## α-Al2O3 [R-3c], N on O's site next to interstitial Cu, charge -1, spin 1/2, about C1 symmetry, nucleus: O with 4 Al at 1.85 to 2.08 Å, 2.08 Å from the atom with the most spin
PBEsol on HSE06 geometries results
remark: this charge is never the stable one
isotropic ¹⁷O hyperfine coupling a: -158 MHz
axial ¹⁷O hyperfine coupling b (A∥ = a + 2b): -12.2 MHz
net spin on the atom (in its Voronoi cell): 0.094 electrons

## monoclinic HfO2 [P21/c], Sn on Hf's site next to Zr on Hf's site, charge -1, spin 1/2, about C1 symmetry, nucleus: O with 1 Zr at 2.02 Å, 1 Hf at 2.10 Å and 1 Sn at 2.10 Å, 2.1 Å from the atom with the most spin
PBEsol on HSE06 geometries results
remark: this charge is never the stable one
isotropic ¹⁷O hyperfine coupling a: -68.0 MHz
axial ¹⁷O hyperfine coupling b (A∥ = a + 2b): -8.70 MHz
quadrupole coupling eQVzz/h of ¹⁷O: -2.72 MHz
net spin on the atom (in its Voronoi cell): 0.065 electrons

## ordered Hf0.5Zr0.5O2 [No. 7], N_{O}-Y_{Zr}, polar orthorhombic phase, Hf and Zr in alternate (001) planes, charge +3, spin 1/2, on the O site with 1 Hf and 2 Zr at a mean 2.11 Å, about C1 symmetry, nucleus: O with 2 Hf at 2.13 to 2.23 Å and 2 Zr at 2.15 to 2.36 Å, 2.54 Å from the atom with the most spin
PBEsol on HSE06 geometries results
isotropic ¹⁷O hyperfine coupling a: -4.21 MHz
axial ¹⁷O hyperfine coupling b (A∥ = a + 2b): -3.25 MHz
quadrupole coupling eQVzz/h of ¹⁷O: -1.15 MHz
net spin on the atom (in its Voronoi cell): 0.020 electrons

## monoclinic zirconium(IV) oxide [No. 14], Pt_{Zr}, charge -1, spin 1/2, about C1 symmetry, nucleus: O with 1 Pt at 1.98 Å and 2 Zr at 2.02 to 2.15 Å, 1.98 Å from the atom with the most spin
PBEsol on HSE06 geometries results
remark: this charge is never the stable one
isotropic ¹⁷O hyperfine coupling a: -6.90 MHz
axial ¹⁷O hyperfine coupling b (A∥ = a + 2b): -2.28 MHz
quadrupole coupling eQVzz/h of ¹⁷O: -5.54 MHz
net spin on the atom (in its Voronoi cell): 0.014 electrons

## monoclinic gallium sesquioxide, Fe_{Ga}-Ge_{Ga}, charge 0, spin 2, on the Ga site with 4 O at a mean 1.84 Å and the Ga site with 6 O at a mean 2.00 Å, about C1 symmetry, nucleus: O with 2 Ga at 1.79 to 1.90 Å and 1 Fe at 2.06 Å, 2.06 Å from the atom with the most spin
PBEsol on HSE06 geometries results
isotropic ¹⁷O hyperfine coupling a: -12.1 MHz
axial ¹⁷O hyperfine coupling b (A∥ = a + 2b): -2.06 MHz
quadrupole coupling eQVzz/h of ¹⁷O: -4.21 MHz
net spin on the atom (in its Voronoi cell): 0.078 electrons